[DFT-r2SCAN] Cr4W2V3 (P-3m1, no. 164): absorption of a small sphere in water (400 to 700 nm) = 9.2 μm²/μm³, absorption of a small sphere in water (700 to 1350 nm) = 3.9 μm²/μm³
[DFT-r2SCAN] Pd2YSi (Pnma, no. 62): states at the Fermi level = 0.36 per eV per atom
[DFT-r2SCAN] Pt6SrB4 (P-3m1, no. 164): plasma frequency = 4.22 eV, rms Fermi velocity = 6.20 ×10⁵ m/s, resistivity times mean free path = 17.9 ×10⁻¹⁶ Ω m², lowest plasma frequency = 4.13 eV, highest plasma frequency = 4.37 eV, resistivity times mean free path along best axis = 16.8 ×10⁻¹⁶ Ω m²
[r2SCAN+U] MnBiO3 (Cc, no. 9): nearest neighbours (Mn–O) = 1.94 Å, nearest neighbours (Bi–O) = 2.30 Å
[DFT-r2SCAN] SrIrIn2Ga2 (Pmma): unscreened plasma energy of free electrons = 3.45 eV, least unscreened plasma energy over polarisations = 3.01 eV, lowest plasmon = 13.17 eV, sunlight absorbed by an opaque piece = 46 %, daylight through a 10 nm film = 14 %, width of hyperbolic range = 0.00 eV
[DFT-r2SCAN] Al4CuPd3Ca2 (P-4m2, no. 115) (remark: metallic, and in good metals electrons carry most of the heat): bulk over shear modulus = 5.01, longitudinal sound speed = 4.76 km/s, transverse sound speed = 1.89 km/s, mean sound speed = 2.14 km/s, Debye temperature = 240 K, minimum lattice thermal conductivity = 0.67 W/(m K)
[r2SCAN+rVV10] BTe3O3F15 (P63/m, no. 176): mean Bader basin volume (B) = 1.7 Å³, mean Bader basin volume (Te) = 7.6 Å³, mean Bader basin volume (O) = 14.9 Å³, mean Bader basin volume (F) = 14.8 Å³
[DFT-r2SCAN] Mg30CaSrO32 (P4/mmm, no. 123): hole mass (in the ab plane) = 2.7 m_e, hole mass (along c) = 2.9 m_e